Crystal; Symmetry; System; Theory; Remark; Total magnetic moment per cell [Bohr magnetons]; Largest single-site spin moment (m_max) [Bohr magnetons]
CdSiP2 chalcopyrite; -; sodium-for-cadmium substitution, 1 out of 8; r2SCAN; -; 0.998; 0.110
Ba2Ga4PSe7; P2; far pair; PBEsol; doubtful: the moment doesn't fit the electron count, so bands are partly filled on this k-mesh; 1.376; 0.288